First-principles data

- gaseous ZrPh(OMe)3⁺, doublet, rearranged, cation of: trimethoxo(phenyl)zirconium: ωB97X-D3(BJ) shortest Zr–C distance 2.782 Å, shortest Zr–O distance 1.890 Å